r2SCAN on HSE06 geometries gives the Y-C pair (Y_Zr–C_O) in monoclinic zirconia (charge 0, spin 1/2, on the O site with 3 Zr at a mean 2.09 Å, about C1 symmetry, nucleus: O with 3 Zr at 2.04 to 2.15 Å, 2.74 Å from the atom with the most spin) (remark: in a test radical the isotropic part was over 25% off the all-electron value) a ¹⁷O isotropic hyperfine coupling constant of -10.1 MHz and an anisotropic part b of the ¹⁷O hyperfine interaction (A∥ = a_iso + 2b) of -4.17 MHz.